{"formula": "C3H3N7Se3", "sg": "P-1, no. 2", "xc": "r²SCAN+D3(BJ)", "mean atomic volume [Å3/atom]": 13.8}
{"formula": "Li3AgSc8Ni4", "sg": "I4/mmm", "xc": "PET-OMat-S (machine-learned potential)", "E_f [eV atom⁻¹]": -0.26}